Crystal  Space group  Theory  Mean atomic volume [A^3/atom]
BiZn2VO6  P-1  r2SCAN  13
Al1 Mg8 O32 Sc15  R-3m, no. 166  r2SCAN0  12